v2-sregTM run on GaAlSe2Te (space group #160) (remark: doubtful) finished: hole conductivity effective mass (directional harmonic mean) = 0.464 m_0
DFT-PBEsol run on CuCo (space group #187), at p = 2 GPa finished: mean atomic volume = 10.8 Å³/atom
PET-OMat-S (machine-learned potential) run on Ni3Rh2 (space group #71), -1.5% equibiaxial strain in (001) finished: mean atomic volume = 12.0 Å³/atom
DFT-r2SCAN run on HfV2SnS8 (space group P2/m), spins ferromagnetic (remark: doubtful: it includes the strain energy of another functional's geometry) finished: formation energy per atom = -1.02 eV/atom
DFT-r2SCAN run on Sb4N6Se (space group #58) finished: mean atomic volume = 21.2 Å³/atom
DFT-PBEsol run on LaSr3Se4 (space group #65) finished: mean density of states in a window of roughly ±0.2 eV centred on E_F = 0.276 states/eV per atom
GAM run on CoNiV2Sb4 (space group P-31m) (remark: doubtful: it includes the strain energy of another functional's geometry) finished: energy relative to the P-3m1 ordering = -1.701 meV/atom
HISS run on BiNiV (space group #194) (remark: not the ground state) finished: calculated E_g = 0.00 eV
rVV10 run on C8H6N2S6 (space group #14), at p = 0.5 GPa finished: hole conductivity effective mass (directional harmonic mean) = 0.932 m_0
DFT-PBEsol run on ordered Hf0.5Zr0.5O2 (space group #88) finished: total (electronic + ionic) dielectric constant = 54.8 [expt.: Hf0.5Zr0.5O2 (alloy, mixed orthorhombic/tetragonal): static permittivity 61 (298 K, 10 nm ALD film, oxygen-deficient (0.1 s ozone dose), 1 kHz, zero bias, small-signal capacitance)]
DFT-PBEsol run on MnGdSi (space group #129), +0.5% equibiaxial strain in (100) finished: c lattice constant = 7.091 Å, density ρ = 7.380 g/cm³, average distance from each atom to its closest neighbor = 2.568 Å, shortest Si nearest-neighbour distance = 2.393 Å, distance from silicon to the furthest atom in its first coordination sphere = 2.399 Å, lattice strain perpendicular to the (100) planes = -0.478 % [expt.: unstrained MnGdSi (PbFCl type, P4/nmm): a = 4.009, c = 7.183 Å]
MACE-MPA-0 (machine-learned potential) run on Sc5Mn4Pd (space group P4/mmm) finished: mean atomic volume = 17.6 Å³/atom
PET-OMat-S (machine-learned potential) run on Be3HgS4 (space group P-43m) finished: lowest Γ-point phonon frequency excluding acoustic modes (imaginary reported as negative) = 82.18 1/cm
r2SCAN+rVV10 run on Nb4HfSe7Te3 (space group #156) finished: mean atomic volume = 24.2 Å³/atom
PBEsol+DMFT run on CrTi2HfC4 (space group #12) finished: maximum long-time d-shell magnetic moment in the paramagnetic phase = 1.063 μ_B, largest instantaneous d-shell magnetic moment = 2.152 μ_B, QP mass enhancement = 1.860
SCAN run on HgGa4P4Te (space group R3m) finished: mean density of states in a window of roughly ±0.2 eV centred on E_F = 0.059 states/eV per atom